Q: What does PBEsol on HSE06 geometries give for a substitutional fluorine impurity at the oxygen site neighboring a substitutional yttrium impurity at the hafnium site in monoclinic HfO2 (P2_1/c, monoclinic) (q = -1, S = 1/2, 3-fold coordinated O site with a mean Hf–O distance of 2.08 Å, approximate C1 symmetry)?
A: The net spin on all the F atoms is 0.01 electrons, the net spin on all the Hf atoms is 0.63 electrons, the net spin on all the O atoms is 0.36 electrons and the net spin on all the Y atoms is 0.00 electrons.

Task: estimate the HSE06 on r2SCAN geometries result for a Zn atom (bonded to 3 O; to 4 O without the defect; 2.68 Å from the defect) at an O vacancy holding two H (charge +2; as one H on metal and a hydroxyl; the missing O was bonded to 4 Zn; nearest metals Zn at 1.9 Å, Zn at 2.0 Å, Zn at 2.4 Å, Zn at 2.7 Å and Zn at 3.5 Å) in amorphous Ga-Zn oxide (Ga:Zn = 1:5) (remark: such values missed their lab check; a learned potential made the glass).
Answer: quadrupole coupling C_Q of ⁶⁷Zn 50.6 MHz

Task: estimate the PBEsol result for Ni at the metal/ceramic-type coincidence boundary joining Rh(111) to the Si-terminated (111) face of 3C-SiC (1 solute per 0.75 nm², 4:3 surface unit cell match, twist angle 30°, SiC strain 0.7% and 0.7%) (remark: the same calculation in r2SCAN missed its lab check; an idealized interface, with no sites tried inside the SiC; the conductor would break within itself first; includes a transfer of charge that parted faces wouldn't have).
Answer: Rice-Wang change in the work of separation per solute atom (negative if embrittling) (solute on the SiC fracture surface) 0.05 eV

Task: estimate the r2SCAN result for an In atom (bonded to 4 O; to 5 O without the defect; 2.87 Å from the defect) at an O vacancy (charge +2; the missing O was bonded to 2 In and 2 Ga; nearest metals Ga at 2.4 Å, In at 2.5 Å, Ga at 2.6 Å, In at 2.9 Å and In at 3.6 Å) in amorphous indium gallium zinc oxide with an atomic ratio of In:Ga:Zn = 2:3:1 (remark: such values missed their lab check, which had only other elements; a learned potential made the glass).
Answer: quadrupole coupling C_Q of ¹¹⁵In 309 MHz and field-gradient asymmetry η 0.61

Q: What does PBEsol give for a single Ru adatom on Ru(0001) at an Cl coverage of 0.25 ML (remark: the same calculation in r2SCAN+rVV10 missed its lab check on metal adatoms; the adatom is metastable, as it's lower once it enters or rearranges the surface; the added element's arrangement is assumed)?
A: The adsorption energy from the free atom (negative if bound) is -6.283 eV.

Task: estimate the r2SCAN result for an In atom (bonded to 5 O; 3.47 Å from the defect) at an O vacancy with one H 2.0 Å away (charge -1; as H on metal; the missing O was bonded to 3 In; the metals nearest to the vacant site are In at 1.7 Å, In at 1.7 Å, In at 2.2 Å, Ga at 3.6 Å and Ga at 3.6 Å) in amorphous indium gallium zinc oxide with an atomic ratio of In:Ga:Zn = 3:1:2 (remark: such values missed their lab check, which had only other elements; a learned potential made the glass; metals trap two of the electrons, and in HSE06 such forms are almost never as stable as charge +1).
Answer: quadrupole coupling C_Q of ¹¹⁵In 166 MHz and field-gradient asymmetry η 0.12

Task: estimate the r2SCAN+rVV10 result for the band of the antisymmetric deformation of CH3 bonded to three Mo (the higher in wavenumber of 2 such; one mode per cell) at the reacting site after the step NMe2* → NMe* + CH3* (earlier: NMe2 is adsorbed alone) on clean Mo(110) surface (lateral cell size 1.1 nm²) (remark: not checked against measurements; the product may have lower forms).
Answer: infrared intensity (per cell, field normal to the surface) 0.0 km/mol

Task: estimate the HSE06 result for Ge_3≡Ge• with added OH near the interface of GeO2 on Ge(001) (0.8 Å from interface 1 on the Ge side) (remark: one site in one model; shallow levels aren't counted; a lower structure may be missing).
Answer: stable charge across the gap of Ge 0.00 e

Task: estimate the rev-vdW-DF2//r2SCAN+rVV10 result for the reaction O(surface) + 2 HF(g) → 2 F(surface) + H2O(g) on initially unmodified, bare monoclinic WO3(001) in which 1.8 O per square nanometre have each given way to 2 F (lateral cell area of 1.08 nm²) (remark: not checked against measurements).
Answer: mean reaction energy (from zero up to this coverage) -0.70 eV and mean reaction energy (from 0.9 per nm² up to this coverage) -0.68 eV

Q: What does HSE06 give for the F-decorated O vacancy close to the interface of HfSiO4 on Si(001) (a-HfSiO4, 0.4 Å from interface 1 = upper Si(001) surface in contact with HfSiO4) (remark: one site in one model; not checked against measurements)?
A: The binding energy (positive if bound) relative to interstitial F 6.8 Å into the amorphous HfSiO4 (Fermi level at the VBM of Si) is 1.65 eV, the binding energy (positive if bound) relative to interstitial F 6.8 Å into the amorphous HfSiO4 (Fermi level at mid-gap of Si) is 0.52 eV and the binding energy (positive if bound) relative to interstitial F 6.8 Å into the amorphous HfSiO4 (Fermi level at the CBM of Si) is -0.61 eV.

Q: What does PBEsol give for non-polar orthorhombic (Pbcn) HfO2 with Sc on 6.25% of the cation sites and W on 3.12% of the cation sites (stress-free, one quasi-random Hf29Sc2WO64 cell) (remark: not checked against measurements)?
A: The energy relative to the polar Pca21 phase is 50.2 meV per formula unit.

Q: What does rev-vdW-DF2 give for HF* on Si-terminated RhSi(011) (MnP prototype, b < a < c) at a preadsorbed F coverage of 10.1 nm⁻² (simulation cell of 1.58 nm² in the surface plane) (remark: this method missed its lab check on clean surfaces; the surface itself rearranges; the layer rearranges into a lower form than its reference; the layer has a lower arrangement that the search missed; may include a further rebuilding of the surface)?
A: The adsorption energy (negative if bound) is -0.40 eV and the change in adsorption energy from the clean surface (positive if weaker) is -0.10 eV.

Q: What does r2SCAN+rVV10 give for a single Fe adatom at an A step (with a square microfacet) of Re(0001)?
A: The energy at the step's foot relative to the terrace is -0.832 eV.

Q: What does r2SCAN ΔSCF on r2SCAN+rVV10 geometries give for a surface As atom (bonded to 3 Ga, and to Ti of the adsorbate; 0.2 Å below the adsorbate-free surface's top heavy atom) beside intact adsorbed Ti(NMe2)4 on bare GaAs(110) (coverage 0.74 per nm²) (remark: its lab check passed, but had no case like this; its calibration, in a metal, may not carry over)?
A: The core-level As 3d5/2 binding energy (from the vacuum level of the adsorbate-free surface, calibrated to one measured line) is 45.22 eV.

Task: estimate the r2SCAN ΔSCF on r2SCAN+rVV10 geometries result for a C atom (in C2H6N; bonded to 3 H and N; one of 2 alike) of reacted Zr(NMe2)4 (split into C6H18FN3Zr (with F from the slab, with no bond to the surface) and C2H6N (on Si)) on β-Si3N4(0001) surface with 6.0 F and 6.0 NH per nm² (surface coverage 0.67 nm⁻²) (remark: not checked against measurements; other products may be lower).
Answer: core-level C 1s binding-energy shift (relative to C bonded to 3 H and N in gaseous Zr(NMe2)4, a mean over 8 such atoms) -0.08 eV, initial-state part of the C 1s shift (relative to C bonded to 3 H and N in gaseous Zr(NMe2)4, a mean over 8 such atoms) 0.83 eV and final-state (screening) part of the C 1s shift (relative to C bonded to 3 H and N in gaseous Zr(NMe2)4, a mean over 8 such atoms) -0.91 eV

Task: estimate the PBEsol on r2SCAN+rVV10 geometries result for a vacuum-separated HfO2 (-111) slab containing 6 cation layers and constructed from the monoclinic structure (space group P21/c) (Y-doped in the top cation layer, 2 Y on Hf sites and 1 oxygen vacancy per 44 Å², unpassivated) (remark: not checked against measurements).
Answer: solution energy (taking up bixbyite Y2O3 and giving off monoclinic HfO2) -0.356 eV per Y and change on doping in the vacuum-level step (face near the dopants minus far face) -1.09 eV